Compound, Space group, Method, Lowest zone-center optical phonon frequency (negative if imaginary) [cm⁻¹]
Cd2HgZnTe4, Pmm2, GGA-PBEsol, 23.63
In2SbBi, "I-42d, tetragonal", GAM, 31.20
PtNbSe4, "P2/m, monoclinic", rVV10, -108.1
ordered Si0.75Ge0.25O2, "Pmmm, orthorhombic", HSE06, 203.1